- LaAuGa2 (R-3m), neutral La-on-Au antisite, 32-atom cell, from the pure elements: OFR2 (remark: doubtful: it includes the strain energy of another functional's geometry) formation energy 1.37 eV
- Zn₂Ir₂B (P4/mbm), (100) slab, film thickness 11.3 Å: HSE06 hybrid DFT (remark: doubtful: it includes the strain energy of another functional's geometry) γ_surf 2.40 J/m²